Task: estimate the HSE12s result for MgZrNi<sub>2</sub>Bi<sub>2</sub>(110) (I-42d) (d<sub>slab</sub> = 4.4 Å).
Answer: computed energy band gap 0.7 eV

Task: estimate the PBEsol result for LaLuW<sub>3</sub>O<sub>12</sub> (Cc).
Answer: computed energy band gap 3.6 eV

Q: What does HISS give for La<sub>3</sub>RhIn<sub>4</sub> (Im-3m)?
A: The computed energy band gap is 0.0 eV.

Task: estimate the LDA result for the (010) face of SrTeO<sub>4</sub> (strontium tellurate) (P2/c) (d<sub>slab</sub> = 12.1 Å).
Answer: computed energy band gap 2.0 eV